Simulation summary

SevenNet-l3i5 (machine-learned potential) run on CuBSSe (Cc) finished: softest optical mode frequency at q = 0 (negative if unstable) = 81.16 1/cm
r2SCAN run on BaSrAsI (R3m), +1.6% biaxial strain in the (11-20) plane finished: softest optical mode frequency at q = 0 (negative if unstable) = 47.97 1/cm
r2SCAN run on Y6BiO12 (R-3), -2.4% uniaxial strain along [0001], other dimensions held finished: softest optical mode frequency at q = 0 (negative if unstable) = 130.4 1/cm
SevenNet-0 (machine-learned potential) run on CsLiMnTe2 (I-4m2), +0.8% biaxial strain in the (001) plane (remark: not the ground state) finished: softest optical mode frequency at q = 0 (negative if unstable) = 32.72 1/cm